Calculated properties

We ran PET-OMAD-S (machine-learned potential) on Hf1 Mo1 O5 (No. 31) (at 2 GPa) and found that its mean atomic volume is 13.9 Å3/atom.